Calculations on a free-standing 1.18 nm thick (111) film of Al3Sc [Pm-3m] (5 atomic layers, 300 K, current along [10-1]) with RPBE on rescaled r²SCAN geometries (remark: not checked against measurements) yield a ballistic conductance per unit width of 5.28 G₀/nm, a conductance per unit cross-section in the ballistic limit of 0.342 ×10¹⁵ S/m², a ballistic G/A as a fraction of the bulk value of 0.610 and a fraction of bulk conductivity at the same constant scattering time of 0.340. With DD-PBE0 on r²SCAN geometries, we obtain for an added Mo atom in a-HfAl₂O₅ (in charge state +1, EF = (E_VBM + E_CBM)/2, averaged over the most favourable site per cell) (remark: not checked against measurements; a learned potential made the glass; charge or spin leaves the guest in some cells; the glass settled further in some cells) a solution energy (atomic Mo reference) of -2.23 eV.